At the r2SCAN+rVV10 level, CrWI6 (R3) shows a maximum magnetic moment on an individual atom of 3.22 Bohr magnetons, a magnetisation μ<sub>0M</sub> of 0.25 T and an E(lowest non-FM order) − E(FM) of 5 meV per magnetic atom.
At the hybrid DFT (HSE06) level, K1 Na1 Sb2 Zn2 (P-3m1) shows a calculated smallest valence-to-conduction band separation at the same k-point of 1.43 eV.
According to DD-r2SCANH, B1 Be1 F1 O2 (Pna2<sub>1</sub>) has an offset of the lowest direct gap above the band gap computed with DD-r²SCANH of 0.00 eV.
At the DFT (r2SCAN) level, Ba1 F3 K1 (R3c) shows a calculated density of 3.55 g/cm3 and a cohesive energy per atom of 4.70 eV per atom.
At the DFT (r2SCAN) level, H4 K2 Pt1 (I4/mmm) shows a cell volume per atom of 18.2 Å^3/atom.
According to r2SCANh, CaHfO3 (Imma) has a calculated smallest valence-to-conduction band separation at the same k-point of 5.49 eV, a calculated density of 6.91 g/cm3 and an energy relative to competing phases of 26 meV/atom.
At the r2SCAN+U+rVV10 level, iron(II) bromide (I-42d) shows a calculated density of 4.03 g/cm3. In experiments on FeBr2 (C6, P-3m1), the density is 4.636 g/cm³.
According to hybrid DFT (HSE06), Cr1 Ge1 O4 (I4<sub>1</sub>md) has an E<sub>g</sub> (HSE06) of 1.10 eV.